Calculations on an In-vacancy defect near the interface of pseudomorphically strained In0.5Ga0.5As on InP(001) (3.7 Å deep in InP, measured from interface 1, 4-fold coordinated by P) with HSE06 hybrid DFT (remark: one site in one model; a metastable level; this method missed its lab check) yield a transition level above valence band of In0.5Ga0.5As (-2/-3) of 0.48 eV, a transition level below conduction band of In0.5Ga0.5As (-2/-3) of 0.03 eV, a transition level above valence band of InP (-2/-3) of 0.95 eV and a transition level below conduction band of InP (-2/-3) of 0.38 eV.

With TASK, we obtain for an As vacancy near the Al2O3/cation-terminated In0.5Ga0.5As(001) interface (7.9 Å into the In0.5Ga0.5As from interface 1, its upper cation-terminated (001) face against Al2O3) (remark: one site in one model; one charge is only metastable; the same calculation in HSE06 missed its lab check) a transition level above valence band of In0.5Ga0.5As (-1/-2) of 1.06 eV.